Calculations on gallium at the coincidence-lattice interface of molybdenum (110) with the titanium-terminated (111) face of TiN (most compressed Mo site, solute density 1/0.98 nm⁻², coincidence cell 14:13, twist 0.8°, ε(TiN) = 0.2%, -2.7%) with DFT (r2SCAN) (remark: not checked against measurements; an idealized interface, with no sites tried inside the TiN) yield a segregation energy from a substitutional site in bulk Mo (negative if bound) of 0.18 eV.
With rev-vdW-DF2, we obtain for dissociation of adsorbed cyclo[CH2CH2CH2CH2CH2] into adsorbed cyclo[CH2CH2CH2CH2CH] and adsorbed H on the Mo/Si-terminated tetragonal MoSi2(110) slab a C-H distance in the transition state (breaking bond) of 1.80 Å, a magnitude of the transition state's imaginary frequency (rigid slab) of 494 cm-1, a net Bader charge on the adsorbate in the transition state of -0.52 e and a zero-point correction to the forward barrier of -0.15 eV.
Calculations on a complex of a silver-on-zinc substitution and a lithium-on-zinc substitution in wurtzite OZn (space group P63mc) (lowest-energy configuration for each charge state) with hybrid DFT (HSE06) (remark: not checked against measurements) yield a change in formation energy at a hydrostatic volume change of -1.5% (charge -1, Fermi level at the valence band top) of 31 meV, a change in formation energy at a hydrostatic volume change of +1.5% (charge -1, Fermi level at the valence band top) of -42 meV, a change in formation energy at -2% biaxial strain in the (001) plane (charge -1, Fermi level at the valence band top) of -30 meV, a change in formation energy at -1% strain under uniaxial stress along [100] in the most favourable orientation (charge -1, Fermi level at the valence band top) of -19 meV and a change in formation energy at +1% strain under uniaxial stress along [100] in the most favourable orientation (charge -1, Fermi level at the valence band top) of -24 meV.
With r2SCAN+rVV10, we obtain for SiF4 adsorbed on a free monolayer of MoS2, with one top S in 16 missing (coverage 0.72 per nm², intact) a shortest nonbonded distance from adsorbate Si to surface S of 3.62 Å and a largest change in Si-F bond length on adsorption of 0.004 Å.
With DFT (r2SCAN), we obtain for Si-doped AlN (P63mc, 2.78% of Al sites substituted, 1.3×10²¹ cm⁻³) (neutral dopants repeated periodically, r2SCAN lattice constants of the undoped host, site symmetry m (C_s), SOC neglected) (remark: not checked against measurements; another form is close in energy, and other methods may prefer it) a shift of the valence band edge on doping (aligned at the host's cores) of -0.026 eV, a spectral weight kept by the valence band edge of 98 %, a share of the valence band edge on Si of 0.2 % and a spin splitting of the valence band edge (minority minus majority) of 0.010 eV.
Calculations on a parallel bilayer of CdI2-type ZnCl2 on GaS in AbbA BcA stacking (site letters run upward, cations lowercase and anions uppercase, layers constrained to equal in-plane lattice constants) with HSE06-D3(BJ) on r2SCAN+rVV10 geometries (remark: not checked against measurements) yield an electrostatic potential step (vacuum above minus below) of 72.2 mV.
Calculations on Ca on La's site next to a vacancy of O in rhombohedral LaAlO3 (space group R-3c) (charge +1, atom: Al with 5 O at 1.77 to 1.87 Å, 2.1 Å from the defect) with DFT (r2SCAN) yield a Bader charge of Al (ground state) of 2.48 e and a change in the Bader charge of Al (from the perfect crystal) of -0.04 e.
Calculations on substitutional Ga on the Ta site in amorphous Cu50Ta50 (averaged over the different sites) with RPBE on r2SCAN geometries (remark: not checked against measurements; a learned potential made the glass; only 2 sites gave a value; sites were chosen for an easy hop of the host's atom) yield a binding energy to a neighbouring Ta vacancy (positive if they attract) of 0.00 eV and a barrier to hop into a neighbouring Ta vacancy of 0.23 eV.
Calculations on the reaction TiI4* → TiI3* + I* on Al-terminated γ-TiAl(110) precovered with 8.8 CH3 per nm² (surface cell area 1.37 nm²) with RPBE//rev-vdW-DF2 (remark: the layer has a lower arrangement that the search missed; the surface itself rearranges; may include the slab's own magnetism; counts from the reactant's rearranged layer; the search may have missed a lower arrangement of the layer; may include a further rebuilding of the surface; the layer is metastable; any barrier to entering the layer is left out; DFT didn't follow the whole path) yield an energy of the transition state relative to the gas-phase reactant of 1.03 eV.
Calculations on gaseous RuOI2 (name: diiodooxoruthenium) with binary-encounter-Bethe (BEB) theory on G0W0 levels//ωB97X-D3(BJ) (remark: not checked against measurements; a ground state's spin is unsure) yield a total electron-impact ionization cross section at 10 eV of 0.274 Å², a total electron-impact ionization cross section at 12 eV of 1.81 Å², a total electron-impact ionization cross section at 15 eV of 4.80 Å², a total electron-impact ionization cross section at 20 eV of 8.89 Å², a total electron-impact ionization cross section at 30 eV of 13.9 Å² and a total electron-impact ionization cross section at 50 eV of 17.1 Å².
Calculations on the reaction Cu(cyclo[CH2CH2CHCHCH2CHCHCH])(hfac)* → Cu(hfac)* + cyclo[CH2CH2CHCHCH2CHCHCH]* on Al/Cu-terminated η2-CuAl(001) (axes b < c < a) (hfac: hexafluoroacetylacetonate) with harmonic transition-state theory on rev-vdW-DF2 (remark: this method missed its lab check on barriers; no saddle, and the path may rise further) yield a log10 of the backward rate constant in s⁻¹ (300 °C, per site at unit coverages) of 9.9.
Calculations on Re_6 adsorbed on pristine β-Si3N4(0001) (adsorbed without reacting with the surface) with DFT (PBEsol) (remark: the same calculation in r2SCAN+rVV10 missed its lab check; the surface is metastable, as it has a lower form) yield an energy of the heaped or upright form less the flat-lying form of -1.24 eV.
With PBEsol on r2SCAN geometries, we obtain for Na on Zr's site in ZrC (space group Fm-3m) (rich limits set by the pure elements or spontaneous vacancies, ignoring other compounds) (remark: not checked against measurements) a solution energy (Zr-rich, Na from bulk Na) of 6.44 eV and a solution energy (C-rich, Na from bulk Na) of 5.47 eV.
Calculations on the reaction Zr* + 4 F* + 4 Zn(C2H5)2(g) → Zr vacancy + Zr(C2H5)4(g) + 4 ZnF(C2H5)(g) at a top Zr atom (originally bonded to 6 F; already out on the surface, 6.4 Å from its lattice site) on fluorinated monoclinic ZrO2(-111), with 18.0 F per nm² (in a rebuilt form of the surface, 1.33 nm² cell) with ωB97M-V//r2SCAN+rVV10 (remark: r2SCAN+rVV10 missed its lab check on which materials etch; the surface has many rebuilt forms, and lower ones may exist; the surface is metastable, as it has a lower form) yield an overall reaction energy per atom removed of 7.68 eV.
With harmonic transition-state theory on RPBE//rev-vdW-DF2, we obtain for the reaction AlH3(N(CH3)3)* → AlH3* + N(CH3)3* on Al-terminated Al3Ti(110) precovered with 3.6 N(CH3)2 per nm² (1.4 nm² cell) (remark: an adsorbed state may be short-lived; it may split as it lands; getting through the layer probably has a higher barrier; no saddle, as the path falls straight to the products; may be too fast, as any rise to the separated fragments isn't counted; the reactant is unbound in this method, so this means little) a log10 of the forward rate constant in s⁻¹ (200 °C) of 4.9, a log10 of the forward rate constant in s⁻¹ (300 °C) of 5.9 and a log10 of the forward rate constant in s⁻¹ (400 °C) of 6.6.
With r2SCAN+rVV10, we obtain for the band of the O-H stretch of weakly hydrogen-bonded OH bonded to Ga (one mode per cell) at the reacting site before the step O-H* + HfCl4 → O-HfCl3* + HCl on amorphous InGaZnO4 with a surface OH density of 6.9 nm⁻² (cell area 1.2 nm²) (remark: one small patch, and a learned potential made the glass) a mean length of the stretching bonds of 0.969 Å, a Cartesian force constant between the bond's two atoms (along the bond) of 47.1 eV/Å² and a hydrogen-bond length from H to O of 2.21 Å.
With transition-state theory on ωB97M-V//r2SCAN+rVV10, we obtain for the reaction O-GaEt2* + O3 → O-GaEt(CH2CH2-OOOH)* (oxidant's insertion; following O-H* + GaEt3 → O-GaEt2* + C2H6; the grafted Ga is bonded to one O and one OH of the surface) on OH-terminated β-Ga2O3(010) with 5.8 terminal OH/nm² plus 5.8 bridging OH/nm² (1.37 nm² surface cell) (remark: not checked against measurements; a higher saddle may lie on the way; a lower path may exist; an electron probably moves on adsorption; one determinant describes ozone poorly; the surface has already gained unpaired spins) a log10 of the rate constant of crossing the barrier in s⁻¹ (from the adsorbed state, 100 °C) of -9.9, a log10 of the rate constant of crossing the barrier in s⁻¹ (from the adsorbed state, 200 °C) of -5.1, a log10 of the rate constant of crossing the barrier in s⁻¹ (from the adsorbed state, 300 °C) of -2.0 and a log10 of the rate constant of crossing the barrier in s⁻¹ (from the adsorbed state, 400 °C) of 0.1.
With r2SCAN ΔSCF on r2SCAN+rVV10 geometries, we obtain for an O atom (in C3H9O4Si; bonded to 2 O) of the adsorbed product of the step O-SiHMe(OEt)* + O3 → O-SiMe(OEt)(OOOH)* (earlier: SiHMe(OEt)2 binds at O-H and loses OEt as EtOH) on hydroxylated α-cristobalite SiO2(101) (single silanols, 4.9 OH/nm²) (0.61 nm⁻² coverage) (remark: its lab check passed, but had no case like this; the product may have lower forms) an initial-state part of the O 1s shift (relative to the substrate's own line) of 3.41 eV.
Calculations on Si3H8 on the Si-terminated IrSi(011) surface (axes b < a < c) with a precoverage of 5.1 F per nm² (surface cell area 1.57 nm²) with optB88-vdW//rev-vdW-DF2 (remark: the same calculation in rev-vdW-DF2 missed its lab check on clean surfaces; an adsorbed state may be short-lived; it may split as it lands) yield an adsorption energy (negative if bound) of -1.03 eV.
Calculations on a Zn atom (neighbours O at 1.89, 1.91, 1.98 and 2.38 Å; nearest metal Ga at 2.79 Å; 2.49 Å from the defect) at an O vacancy (charge +2; the missing O was bonded to 4 Zn; nearest metals Zn at 2.2 Å, Zn at 2.5 Å, Zn at 2.6 Å, Ga at 3.3 Å and Ga at 3.6 Å) in amorphous In-Ga-Zn oxide (In:Ga:Zn = 1:1:2) with DFT (r2SCAN) (remark: not checked against measurements; a learned potential made the glass; without the cell's charged background, about 0.2 eV higher per unit of positive charge; with the core hole its sign may differ) yield an initial-state Zn 1s binding-energy shift (relative to its element's mean in the defect-free film) of 0.89 eV and an initial-state Zn 1s binding-energy shift (relative to the same atom without the defect) of 0.85 eV.
Calculations on randomly placed Hf atoms on Sc sites in Al3Sc (space group Pm-3m) (2.9 per 100 lattice sites, or 12% of the Sc sites) with DFT (PBEsol) yield a root-mean-square displacement of the atoms from their lattice sites of 0.00 Å and a largest principal strain against the perfect crystal at equal volume (in any cell, uncertain by up to 2 points) of 0.1 %.
Calculations on rock salt AlN with As on 8.33% of the anion sites (fully relaxed Al48N44As4 supercell) with DFT (r2SCAN) (remark: the same calculation in r2SCAN+rVV10 missed its lab check) yield an energy relative to the wurtzite phase of 497.6 meV per formula unit.
Calculations on Al on Si's site next to Al on Si's site in HfSiO4 (space group I41/amd) (charge -1, spin 1/2, about Cs symmetry, nucleus: Al with 4 O at 1.70 to 1.81 Å, part of the defect, 1.81 Å from the atom with the most spin) with DD-PBE0 on HSE06 geometries (remark: this charge is never the stable one; the isotropic part lacks core polarization) yield an isotropic ²⁷Al hyperfine coupling a of -21.4 MHz and an axial ²⁷Al hyperfine coupling b (A∥ = a + 2b) of 1.43 MHz.
With DFT (PBEsol), we obtain for the band of the antisymmetric Mo-Cl stretch of Cl bonded to Co and Mo (one mode per cell) at the reacting site after the step MoOCl4 → MoOCl3* + Cl* on pristine Co(0001) slab (cell area 0.8 nm²) (remark: such values missed their lab check in r2SCAN+rVV10; the product may have lower forms) a harmonic wavenumber of 337 cm-1.